r2SCAN run on intermetallic MoGa3 in I4/mmm finished: density = 8.41 g/cm³, energy above competing phases = 98 meV/atom, cohesive energy = 3.62 eV/atom, states at Fermi level = 0.22 per eV per atom
PBEsol run on MgTlBiH (magnesium thallium bismuth hydride) in P4/nmm finished: density = 8.74 g/cm³, states at Fermi level = 0.29 per eV per atom
r2SCAN run on CrSiP in C2/m finished: density = 4.72 g/cm³, energy above competing phases = 192 meV/atom, cohesive energy = 4.04 eV/atom, states at Fermi level = 0.34 per eV per atom
r2SCAN+rVV10 run on α-Mg3Sb2 finished: density = 4.05 g/cm³, energy above competing phases = 7 meV/atom, cohesive energy = 2.69 eV/atom [lab value: density 3.99 g/cm³]
r2SCAN run on LaPd3H4 (lanthanum palladium hydride) in Pm-3m finished: density = 8.58 g/cm³, energy above competing phases = 316 meV/atom, states at Fermi level = 0.23 per eV per atom
r2SCAN+rVV10 run on PdHfS4 (palladium hafnium sulfide) in P-3m1 finished: density = 5.56 g/cm³, energy above competing phases = 70 meV/atom, cohesive energy = 4.92 eV/atom
r2SCAN run on Sb2O2ICl in P-1 finished: density = 4.47 g/cm³, energy above competing phases = 31 meV/atom, cohesive energy = 3.32 eV/atom
r2SCAN+D4 run on TiHg3Se2F6 in P-3m1 finished: density = 6.58 g/cm³, energy above competing phases = -41 meV/atom
r2SCAN run on normal spinel Al2MgO4 finished: density = 3.58 g/cm³, energy above competing phases = -41 meV/atom, cohesive energy = 6.15 eV/atom [lab value: density 3.55 g/cm³ (spinel, given as specific gravity), cohesive energy 6.101 eV per atom]
r2SCAN run on YAuSi (yttrium gold silicide) in P-6m2 finished: density = 8.36 g/cm³, energy above competing phases = 8 meV/atom, states at Fermi level = 0.48 per eV per atom
r2SCAN+rVV10 run on LiCdBr3 in R3c finished: density = 4.72 g/cm³, cohesive energy = 2.77 eV/atom
r2SCAN run on HfVInC (hafnium vanadium indium carbide) in P-6m2 finished: density = 9.52 g/cm³, energy above competing phases = 76 meV/atom, cohesive energy = 5.82 eV/atom, states at Fermi level = 0.33 per eV per atom
r2SCAN+rVV10 run on CoSe2Cl2 in P2/m finished: density = 4.45 g/cm³, energy above competing phases = 115 meV/atom, cohesive energy = 3.13 eV/atom, states at Fermi level = 0.11 per eV per atom
r2SCAN run on TcSi (technetium silicide) in Pm-3m finished: density = 8.18 g/cm³, energy above competing phases = 100 meV/atom, cohesive energy = 5.89 eV/atom, states at Fermi level = 0.63 per eV per atom [lab value: TcSi (P213): density 7.848 g/cm³ (X-ray)]
r2SCAN run on ScZrTc4 in P63mc finished: density = 8.66 g/cm³, energy above competing phases = -10 meV/atom, cohesive energy = 6.14 eV/atom, states at Fermi level = 0.97 per eV per atom
r2SCAN run on Cs2Y2(SeO5)(SeO4)2 in C2/c finished: density = 4.02 g/cm³, energy above competing phases = 96 meV/atom, cohesive energy = 4.48 eV/atom
r2SCAN run on PbFCl-type YSF finished: density = 4.77 g/cm³, energy above competing phases = -16 meV/atom, cohesive energy = 5.99 eV/atom [lab value: density 4.79 g/cm³ (tetragonal PbFCl type, X-ray density)]
r2SCAN+rVV10 run on KCuBeSiSe4 in Ama2 finished: density = 4.00 g/cm³, cohesive energy = 3.81 eV/atom
r2SCAN+rVV10 run on cubic perovskite CsCaBr3 in Pm-3m finished: density = 3.79 g/cm³, energy above competing phases = -14 meV/atom, cohesive energy = 3.74 eV/atom [lab value: CsCaBr3 (Pm-3m): density 3.72 g/cm³ (Eu2+-doped)]
r2SCAN run on Mg2RhH7 (magnesium rhodium hydride) in Fm-3m finished: density = 3.64 g/cm³, cohesive energy = 2.69 eV/atom
PBEsol run on chalcopyrite CaGeN2 finished: density = 4.49 g/cm³
r2SCAN run on ZrBeSi (zirconium beryllium silicide) in P63/mmc finished: density = 4.90 g/cm³, states at Fermi level = 0.12 per eV per atom [lab value: density 4.95 g/cm³ (filled NiAs type, X-ray diffraction)]
r2SCAN run on Rb2P3 (rubidium phosphide) in Fddd finished: density = 2.71 g/cm³, energy above competing phases = -49 meV/atom, cohesive energy = 2.90 eV/atom
r2SCAN run on La2FePtO6 (lanthanum iron platinum oxide) in C2/m finished: density = 8.23 g/cm³, energy above competing phases = 103 meV/atom, cohesive energy = 5.94 eV/atom